Computed values

Crystal  Symmetry  Case  Functional  CBM effective mass [m0]
ordered Al0.625Ga0.375N  C222  +1.5% strain applied along the [100] axis  TASK  0.37
SiCl4  I-43m  at 1.5 gigapascals  DFT-LDA  3.07